Calculated properties

| compound | symmetry | functional | average distance from the As site to its 4 nearest neighbors [Å] |
|---|---|---|---|
| Ag2As2S7 | C2/m | DFT (r2SCAN) | 2.194 |
| monoclinic Al2 As1 Ga2 N3 | Cm | DFT (r2SCAN) | 2.287 |
| monoclinic As2 Sc4 Se3 | C2/m | hybrid DFT (HSE06) | 2.623 |